Task: estimate the MACE-MPA-0 (machine-learned potential) result for Hf₅NbRh₄ (#123).
Answer: bulk elastic modulus 164 GPa

Q: What does PBEsol+DMFT give for a (100)-oriented slab of CrP (about 9 Å thick)?
A: The largest paramagnetic-state d-shell local moment at long times is 3.595 μ_B and the largest unscreened (instantaneous) d-shell local moment is 3.808 μ_B.